Calculated properties

GeSi4Br2(0001) surface [#164] / r²SCAN+D4 / surface energy per unit area: 0.10 J/m^2
WCaSr2O6(100) surface [#14] / r²SCAN+rVV10 / surface energy per unit area: 1.37 J/m^2
AlAuY2O5(11-20) surface [#157] / r²SCAN (remark: may be polar) / surface energy per unit area: 1.03 J/m^2
PtLa2Sb2(001) surface [#122] / r²SCAN+rVV10 / surface energy per unit area: 0.89 J/m^2
CoMnSc(001) surface [#74] / r²SCAN / surface energy per unit area: 1.89 J/m^2
Be3ZnCd4S8(010) surface [#7] / r²SCAN+rVV10 / surface energy per unit area: 1.13 J/m^2
Al2W3N6 [Cm], (001) surface / r²SCAN (remark: may be polar) / surface energy per unit area: 2.01 J/m^2
NiGaSn [F-43m], (111) surface, no spin / r²SCAN / surface energy per unit area: 0.99 J/m^2